DFT results

Crystal; Symmetry; Functional; Resistivity from phonons at 300 K (in the basal plane) [μΩ cm]; Resistivity from phonons at 300 K (along c) [μΩ cm]; Electron-phonon coupling constant λ; Electrons' mean free path at 300 K [nm]
MoPdGa; #187; r²SCAN; 53.96; 53.97; 1.082; 2.155